Computed values

Crystal	System	Functional	Remark	¹⁷O quadrupolar coupling constant C_Q [MHz]
indium gallium oxide (amorphous, 2 In per 1 Ga)	O atom (bonded to 2 In and 1 Ga; to 3 In and 1 Ga without the defect; 2.55 Å from the defect) at interstitial H (charge -1; as H on metal; nearest metals In at 1.7 Å, In at 2.7 Å, In at 2.9 Å, In at 3.3 Å and In at 3.4 Å)	HSE06 on r²SCAN geometries	such values missed their lab check; a learned potential made the glass; usually not the lowest form at this charge; includes a lasting rearrangement of the glass	-4.91
amorphous Ga-Zn oxide (Ga:Zn = 1:2)	O atom (bonded to 1 Ga and 2 Zn; to 1 Ga and 3 Zn without the defect; 3.84 Å from the defect) at interstitial H (charge +1; as a hydroxyl; nearest metals Ga at 2.4 Å, Zn at 2.5 Å, Zn at 2.5 Å, Zn at 2.7 Å and Zn at 2.7 Å)	LAK on r²SCAN geometries	such values missed their lab check; a learned potential made the glass; includes a lasting rearrangement of the glass	3.20